First-principles data

Compound	Symmetry	Case	Theory	Remark	Result
Na2Cd3S4	P-43m	neutral sodium self-interstitial (Na_i), 36-atom supercell, elemental reference states	DFT (PBE)	doubtful: it includes the strain energy of another functional's geometry	formation energy E_f 0.1 eV
W2SSe3	P3m1	Fe substituting for W (next to 6 Se), 25% Fe	WC	doubtful: the moment doesn't fit the electron count, so bands are partly filled on this k-mesh	total spin moment per cell 1.515 μ_B; largest local spin magnetic moment μ_spin 1.528 μ_B
CsSrGa4H4	P2/m	-	DFT (r2SCAN)	-	DOS within ~0.4 eV of E_F 0.168 states/eV per atom
Na2ZnSnO4	C2/m	(010) slab, 6.3 Å slab	DFT (PBEsol)	-	conduction band minimum below the vacuum level 3.8 eV